Simulation summary

* hafnium zirconium oxide (HfZrO<sub>4</sub>) [Pc], H interstitial defect complexed with a La dopant on a Zr site, spin-1/2 center of approximate C1 symmetry in the +1 charge state, polar o-phase, Hf and Zr ordered on alternate (001) planes: PBEsol on HSE06 geometries (remark: a lower, rearranged state exists) total hydrogen spin population 0.00 electrons, total hafnium spin population 0.00 electrons, total lanthanum spin population 0.04 electrons, total oxygen spin population 0.98 electrons, total zirconium spin population -0.01 electrons
* Si(100)-(2×1) with Cl-saturated dimers (1 Cl on each dimer Si), one impact of a neutral 25 eV Xe atom, normal incidence aimed 1.91 Å from one Si and 0.14 Å from another, these lying 1.2 Å and 2.5 Å below the top respectively, slab at 0 K, host's highest atom as depth zero with negative values above it: r2SCAN molecular dynamics (remark: one trajectory, not a mean) potential energy change at 576.7 fs 14.04 eV
* isolated Ti adatom at a close-packed step edge of Nb(110): RPBE (remark: functionals disagree on its spin; the slab's magnetism may be an artefact) energy change on moving from the terrace to the foot of the step -0.957 eV
* amorphous SiO<sub>2</sub> surface with 4.1 OH groups per square nanometer, reaction (O)2AlCl* + H2O → (O)2Al(OH)* + HCl (co-reactant's ligand exchange; following O-H* + AlCl3 → O-AlCl2* + HCl and then O-H* + O-AlCl2* → (O)2AlCl* + HCl; the grafted Al is bonded to two O and one OH of the surface), 1.45 nm² supercell: rev-vdW-DF2//r2SCAN+rVV10 (remark: not checked against measurements; one patch of a glass that a learned potential made) reaction energy from separated reactants to separated products 0.46 eV, E(separated products) − E(separated reactants) at the best site found 0.22 eV, reaction energy from isolated reactants to adsorbed products (before desorption) 0.23 eV, E<sub>des</sub> of the gas-phase product 0.23 eV
* loss of CO from Cr(CO)<sub>5</sub>(NH<sub>3</sub>) to give Cr(CO)<sub>4</sub>(NH<sub>3</sub>) in the gas phase: ωB97M-V//ωB97X-D3(BJ) (remark: not checked against measurements) D_0 1.40 eV
* the reaction CH3CH(CH3)CH3* → CH3CH(CH2)CH3* + H* on Al-terminated Ni2Al3(10-11): harmonic transition-state theory on rev-vdW-DF2 (remark: this method missed its lab check on barriers) log10 of the forward rate constant in s⁻¹ at 200 °C 1.0, log10 of the forward rate constant in s⁻¹ at 300 °C 2.9, log10 of the forward rate constant in s⁻¹ at 400 °C 4.3, common logarithm of the rate constant of the back reaction in s⁻¹ per site, at 300 °C and unit coverages -0.7, log10 of the reactive sticking probability at 300 °C -9.0
* rutile SnO<sub>2</sub> [P4<sub>2</sub>/mnm], Sn vacancy defect complexed with a Ta dopant on a Sn site, charge -2, spin 1/2, about C1 symmetry, nucleus: Sn with 6 O at 2.02 to 2.08 Å, 2.07 Å from the atom with the most spin: PBEsol on HSE06 geometries (remark: the isotropic part lacks core polarization) ¹¹⁹Sn isotropic hyperfine parameter 252 MHz, A<sub>dip</sub>(¹¹⁹Sn) (A∥ = A<sub>iso</sub> + 2A_dip) 3.84 MHz
* bare bixbyite Y2O3(111), reaction Y(acnac)* + Hacnac(g) → Y(acnac)2* + H* (on O) (acnac = 4-iminopent-2-en-2-olate) at a top Y atom (originally bonded to 5 O), 1.94 nm² cell: rev-vdW-DF2//r2SCAN+rVV10 (remark: not checked against measurements; a state may be metastable) energy change on ligand uptake -1.97 eV
* 4H-SiC, Cd dopant on a Si site, 4H polytype, charge -1, spin 1/2, on the hexagonal site of Si, about C1 symmetry, nucleus: Si with 4 C at 1.85 to 1.89 Å, 1.85 Å from the atom with the most spin: DD-PBE0 on HSE06 geometries (remark: the isotropic part lacks core polarization) A<sub>iso</sub>(²⁹Si) 24.9 MHz, ²⁹Si anisotropic hyperfine parameter b (with A∥ = a + 2b) -1.14 MHz
* amorphous Ga-Zn oxide (Ga:Zn = 1:1), O atom (neighbours Ga at 1.87 Å (which has 4 O), Ga at 1.93 Å (3 O), Zn at 2.10 Å (4 O); 2.94 Å from the defect) at an O vacancy (charge 0; the missing O was bonded to 2 Ga and 1 Zn; nearest metals Ga at 1.2 Å, Ga at 1.6 Å, Zn at 2.1 Å, Zn at 2.8 Å and Ga at 3.2 Å), 1 eV broadening, energy scale calibrated to ZnO's measured peak: r2SCAN with a full core hole (remark: such values missed their lab check; a learned potential made the glass) oxygen K-edge XAS onset (0.25 Mb cross-section threshold) 532.25 eV, O K-edge XAS centroid (528–548 eV) 538.46 eV, photon energy of the 1st of 3 absorption maxima at the oxygen K edge 534.7 eV, hν at the 2nd of 3 O K-edge absorption maxima 537.7 eV, O K-edge XANES peak position (peak 3 of 3) 539.5 eV
* fluorinated w-ZnO(10-10), 11.9 F nm⁻², surface Zn atom (bonded to 2 F and O, and to Cl of the adsorbate; 1.2 Å below the adsorbate-free surface's top heavy atom) beside reacted SiMe3Cl (split into C3H9Si (on F) and Cl (on Zn)), 0.75 nm⁻² coverage: r2SCAN+rVV10 (remark: the surface is metastable, as it has a lower form; other products may be lower) Zn-F bond length (min) 1.93 Å, largest bond length d(Zn–F) 2.16 Å, internuclear distance of the zinc-oxygen bond 2.03 Å, Zn–Cl bond length to the adsorbate 2.33 Å
* Langmuir–Hinshelwood step HI* + F* → HF* + I* on the (0001) surface of Ru precovered with 11.8 F per nm², surface cell area 1.02 nm²: harmonic transition-state theory on r2SCAN+rVV10//rev-vdW-DF2 (remark: the same calculation in rev-vdW-DF2 missed its lab check on clean surfaces' barriers; the barrier may be far too high, as the top wasn't joined to the reactant; a lower path, on which other bonds change too, may exist; no saddle, as the path falls straight to the products) log10 of the forward rate constant in s⁻¹ at 200 °C, per site at unit coverages 9.9, log10 of the forward rate constant in s⁻¹ at 300 °C, per site at unit coverages 10.3, log10 of the forward rate constant in s⁻¹ at 400 °C, per site at unit coverages 10.6
* amorphous In-Zn oxide (In:Zn = 5:1), 12 O atoms (those within 4 Å of the defect) at an O vacancy holding one H (charge +1; as H on metal; the missing O was bonded to 3 In; nearest metals In at 1.9 Å, In at 2.0 Å, In at 2.1 Å, In at 3.6 Å and In at 3.7 Å): r²SCAN (remark: not checked against measurements; a learned potential made the glass; without the cell's charged background, about 0.2 eV higher per unit of positive charge) mean O 1s binding energy shift in the initial-state approximation, relative to the same atoms without the defect 0.14 eV
* monoclinic HfO<sub>2</sub> [P2<sub>1</sub>/c], W dopant on a Hf site complexed with a Sc dopant on a Hf site, lowest-energy structure taken separately for each charge: HSE06 (remark: not checked against measurements) (0/+1) CTL above the VBM 3.04 eV, pressure coefficient of the (+1/0) transition level relative to the valence band maximum 5 meV/GPa, ∂(E<sub>CBM</sub> − ε(+1/0))/∂P -5 meV/GPa
* Mg at the Σ19 (331) symmetric tilt boundary about the [1-10] axis in fcc Cu, solute on the Cu site 0.9 Å away from the interface plane, boundary area of 1.11 nm² per solute atom: r²SCAN (remark: this method missed its lab check) segregation energy from substitutional solution in bulk copper (negative when the solute is bound) -0.03 eV
* clean GaN(10-10) surface, ordered monolayer of the thiol C11H25NS (R-SH → RS* + H*, R = 11-aminoundecyl, H* on a surface anion), molecular coverage 4.06 nm⁻², 2 per periodic cell: rev-vdW-DF2 (remark: this kind of calculation missed its lab check; such tilts were far too large) mean polar angle of the tail axes w.r.t. the surface normal 46 degrees
* gallium zinc oxide (amorphous, 2 Ga per 1 Zn), Ga atom (with a share of the trapped electrons; neighbours O at 1.85, 1.85 and 1.89 Å; nearest metal Ga at 2.38 Å; 4.75 Å from the defect) at interstitial H (charge -1; as a hydroxyl; nearest metals Ga at 2.4 Å, Zn at 2.5 Å, Ga at 2.7 Å, Zn at 2.8 Å and Ga at 2.9 Å): HSE06 ΔSCF on r2SCAN geometries (remark: not checked against measurements; a learned potential made the glass; metals trap two of the electrons; includes a lasting rearrangement of the glass; without the cell's charged background, about 0.2 eV higher per unit of positive charge) Ga 2p core-level shift (CLS) from the mean Ga binding energy in the pristine film -0.53 eV
* one palladium atom replacing aluminum in the outermost plane of the aluminum-terminated (110) face of gamma-TiAl, 4-atom cell indexing: rev-vdW-DF2 (remark: this method missed its lab check on pure metals) E<sub>sub</sub> (Pd replacing Al, solid Pd and Al as references) -0.50 eV, impurity segregation energy, E(this site) − E(same site type 5.5 Å deep) -0.14 eV
* beta-Ga<sub>2</sub>O<sub>3</sub> (C2/m) containing 1.6×10²¹ vanadium atoms per cubic centimeter in place of 4.17% of its gallium atoms, periodic array of neutral dopants, site beside 6 O, at the undoped r2SCAN lattice, site symmetry m: r²SCAN (remark: not checked against measurements) mean NN distance d<sub>NN</sub> of V 2.021 Å, shortest bond length around V 1.940 Å, longest bond distance from V to its first coordination shell 2.091 Å, V off-centering distance 0.02 Å, magnetic moment per dopant atom 2 μ_B, mean NN distance d<sub>NN</sub> of the replaced atom (undoped host) 1.998 Å
* rhodium silicide (RhSi) [Pnma], Ag diffusion by exchange with a vacancy, at a Rh lattice site with a paired Rh vacancy, cell axes ordered b < a < c: PBEsol on r2SCAN geometries (remark: not checked against measurements) impurity–vacancy binding energy (positive if attractive) 0.46 eV
* SnO<sub>2</sub> (P42/mnm) doped on the O site at an atomic ratio I/(I+O) of 3.12% (1.7×10²¹ cm⁻³), neutral dopant array, unrelaxed cell (undoped r2SCAN lattice), site symmetry m, SOC off: LAK on r2SCAN geometries (remark: not checked against measurements; the host is distorted throughout the cell; another form is close in energy, and other methods may prefer it) impurity potential seen by electrons 1.90 eV from E<sub>C</sub> at a crystal momentum transfer of 0.82 Å⁻¹ (rms matrix element × V<sub>cell</sub>) 37 eV Å³
* H-decorated V_Ga near the interface of Al<sub>0.25</sub>Ga<sub>0.75</sub>N grown pseudomorphically on GaN(0001), 4.2 Å into the Al0.25Ga0.75N from interface 1, the Ga face, (0001), of GaN against Al0.25Ga0.75N: HISS (remark: one site in one model; the same calculation in HSE06 missed its lab check) E<sub>t</sub> − E<sub>v</sub> (0/-1), GaN 1.71 eV, E<sub>t</sub> − E<sub>v</sub> (-1/-2), GaN 2.16 eV
* V_O–H complex near the a-HfO<sub>2</sub>/a-Al<sub>2</sub>O<sub>3</sub> interface, 0.1 angstroms inside the Al<sub>2</sub>O<sub>3</sub> (amorphous) from interface 1: HISS (remark: one site in one model; the passivant doesn't stay bonded at the defect; the defect moves or rebonds away from this site; its depth differs with its charge; the same calculation in HSE06 missed its lab check) trap energy E<sub>T</sub> − E<sub>V</sub> for the +3/+1 transition, with respect to the a-HfO<sub>2</sub> valence band 4.31 eV
* amorphous In-Ga-Zn-O (In:Ga:Zn = 3:1:1), In atom (neighbours O at 2.02, 2.08, 2.14 and 2.27 Å; nearest metal In at 3.11 Å; 3.53 Å from the defect) at an O vacancy (charge +2; the missing O was bonded to 2 In and 2 Zn; nearest metals In at 2.0 Å, In at 2.2 Å, Zn at 2.6 Å, Zn at 2.9 Å and Zn at 3.1 Å): r²SCAN (remark: not checked against measurements; a learned potential made the glass; includes a lasting rearrangement of the glass; without the cell's charged background, about 0.2 eV higher per unit of positive charge; with the core hole its sign may differ) In 1s binding energy shift in the initial-state approximation, relative to the In mean in the pristine film 1.10 eV, initial-state ΔBE(In 1s) vs. the same atom without the defect 0.67 eV